First-principles data

methylated silica glass (SiCOH) with three Si atoms per methyl group (simulation cell Si30C10O55H30), one N2 molecule, at one cell's bottleneck, centred 1.83 Å from the nearest atom of the undisturbed glass, closest contact N to H 2.46 Å by PBE0-D3(BJ) on r2SCAN+rVV10 geometries (remark: not checked against measurements; the glass is a bond-switching model) -> permeation energy barrier ΔE_perm (top of the easiest pathway through the glass, with the free gas as zero) 0.41 eV, overall diffusion barrier along the optimal minimum-energy path (MEP) through the glass, referenced to the lowest-energy site 0.64 eV
AlNi (Pm-3m, no. 221), under a constant hydrostatic pressure of 4 GPa, in tension along [100], other stresses relaxed, stress and strain counted from the hydrostatic state by RPBE (remark: past the first instability in r2SCAN) -> tensile Cauchy stress σ at a strain of 40% 30.1 GPa, tensile Cauchy stress σ at a strain of 42.5% 32.6 GPa, tensile Cauchy stress σ at a strain of 45% 34.7 GPa, tensile Cauchy stress σ at a strain of 47.5% 36.5 GPa, tensile Cauchy stress σ at a strain of 50% 38.0 GPa, tensile Cauchy stress σ at a strain of 52.5% 39.1 GPa
Al2O3 on cation-terminated In0.5Ga0.5As(001), O atom (bonded to 3 Al at 1.76 to 1.95 Å; 2.6 Å from the defect's centre; 5.6 Å into the amorphous Al2O3 from the interface) at an O vacancy (charge 0; 4.5 Å into the amorphous Al2O3 from the interface) in a stack by PBEsol ΔSCF on HSE06 geometries (remark: atoms' shifts narrowly missed their lab check; one small model of the interface; the alloy is an ordered stand-in) -> O 1s CLS vs. mean BE inside defect-free a-Al2O3 -0.84 eV, initial-state component of the O 1s binding-energy shift, referenced to the average peak position inside the pristine a-Al2O3 -0.25 eV, O 1s final-state shift, referenced to the mean peak position in the interior of the pristine amorphous Al2O3 -0.59 eV
wurtzite GaN alloyed with La at 8.33% of the cation sites, (0001) film at +3% biaxial strain, one quasi-random Ga44La4N48 cell by DFT-r2SCAN (remark: not checked against measurements) -> a-axis lattice constant 3.354 angstrom, cell parameter c 5.168 angstrom